Simulation summary

tetragonal TiAlN2 (No. 141), carbon trapped by the aluminum vacancy, C adjacent to 1 N, with N of the host shifted off the regular lattice sites
functional: r2SCAN
C vibrational energy ħω (lowest of three modes, frozen host lattice): 37 meV
intermediate ħω of the three localized C modes in a rigid host lattice: 64 meV
energy of the highest of the three local vibrational modes of C in a frozen host lattice: 182 meV